formula	case	theory	result
an isolated pair of neutral Rb and Bi atoms	lowest electronic state found	scalar-relativistic r²SCAN	highest occupied orbital energy (0.8 Å apart) -3.83 eV; highest occupied orbital energy (0.9 Å apart) -3.85 eV; highest occupied orbital energy (1 Å apart) -3.93 eV; highest occupied orbital energy (1.1 Å apart) -3.98 eV; highest occupied orbital energy (1.2 Å apart) -3.98 eV; highest occupied orbital energy (1.3 Å apart) -3.94 eV
isolated neutral Fe–Ir atom pair	lowest electronic state found	scalar-relativistic r²SCAN	highest occupied orbital energy (0.3 Å apart) -6.01 eV; highest occupied orbital energy (0.35 Å apart) -6.20 eV; highest occupied orbital energy (0.4 Å apart) -4.82 eV; highest occupied orbital energy (0.45 Å apart) -4.69 eV; highest occupied orbital energy (0.5 Å apart) -4.47 eV; highest occupied orbital energy (0.6 Å apart) -4.47 eV
isolated neutral P–Ag atom pair	lowest electronic state found	scalar-relativistic r²SCAN	highest occupied orbital energy (0.25 Å apart) -7.50 eV; highest occupied orbital energy (0.3 Å apart) -7.47 eV; highest occupied orbital energy (0.35 Å apart) -7.72 eV; highest occupied orbital energy (0.4 Å apart) -7.32 eV; highest occupied orbital energy (0.45 Å apart) -6.76 eV; highest occupied orbital energy (0.5 Å apart) -6.40 eV
isolated neutral Os–Bi atom pair	lowest electronic state found	scalar-relativistic r²SCAN	highest occupied orbital energy (0.45 Å apart) -3.84 eV; highest occupied orbital energy (0.5 Å apart) -4.05 eV; highest occupied orbital energy (0.6 Å apart) -1.22 eV; highest occupied orbital energy (0.7 Å apart) -2.17 eV; highest occupied orbital energy (0.8 Å apart) -2.70 eV; highest occupied orbital energy (0.9 Å apart) -3.51 eV
isolated neutral Ne–Cu atom pair	lowest electronic state found	scalar-relativistic r²SCAN	highest occupied orbital energy (0.45 Å apart) -3.82 eV; highest occupied orbital energy (0.5 Å apart) -3.48 eV; highest occupied orbital energy (0.6 Å apart) -3.02 eV; highest occupied orbital energy (0.7 Å apart) -2.68 eV; highest occupied orbital energy (0.8 Å apart) -2.11 eV; highest occupied orbital energy (0.9 Å apart) -2.27 eV
isolated neutral B–In atom pair	lowest electronic state found	scalar-relativistic r²SCAN	highest occupied orbital energy (0.9 Å apart) -6.07 eV; highest occupied orbital energy (1 Å apart) -5.95 eV; highest occupied orbital energy (1.1 Å apart) -5.84 eV; highest occupied orbital energy (1.2 Å apart) -5.78 eV; highest occupied orbital energy (1.3 Å apart) -5.76 eV; highest occupied orbital energy (1.4 Å apart) -5.77 eV
an isolated pair of neutral Sb and Pb atoms	lowest electronic state found	scalar-relativistic r²SCAN	highest occupied orbital energy (0.4 Å apart) -4.62 eV; highest occupied orbital energy (0.45 Å apart) -4.15 eV; highest occupied orbital energy (0.5 Å apart) -3.79 eV; highest occupied orbital energy (0.6 Å apart) -4.19 eV; highest occupied orbital energy (0.7 Å apart) -1.71 eV; highest occupied orbital energy (0.8 Å apart) -1.59 eV
isolated neutral Sn–Hf atom pair	lowest electronic state found	scalar-relativistic r²SCAN	highest occupied orbital energy (0.4 Å apart) -4.91 eV; highest occupied orbital energy (0.45 Å apart) -4.28 eV; highest occupied orbital energy (0.5 Å apart) -4.03 eV; highest occupied orbital energy (0.6 Å apart) -4.13 eV; highest occupied orbital energy (0.7 Å apart) -4.08 eV; highest occupied orbital energy (0.8 Å apart) -4.33 eV